Simulation summary

B1WC predicts that ordered In$_{0.25}$Al$_{0.25}$Ga$_{0.5}$Te$_{0.25}$Se$_{0.75}$ in Cm (+0.8% biaxial strain in the (100) plane) has a calculated E$_g$ (direct) of 1.287 eV.
hybrid DFT (HSE06) predicts that Ag2CdGeS3Se in Cm has a calculated E$_g$ (direct) of 1.416 eV.
B3LYP gives ordered CdS$_{0.5}$Te$_{0.5}$ in P$\bar{4}$m2 (+2.4% uniaxial strain along [100]) a calculated E$_g$ (direct) of 1.537 eV.
DFT (r2SCAN) gives B$_2$NAs in P$\bar{4}$m2 a calculated E$_g$ (direct) of 0.155 eV.